DFT results

VN in P-6m2, dissolved Ni, rich limits set by the pure elements or spontaneous vacancies, ignoring other compounds
functional: DFT-r2SCAN
remark: this method missed its lab check; this route is in doubt
equilibrium activation energy for diffusion by the N vacancy mechanism, relative to its most stable site (V-rich limit): 4.64 eV
equilibrium activation energy for diffusion by the N vacancy mechanism, relative to its most stable site (N-rich limit): 12.77 eV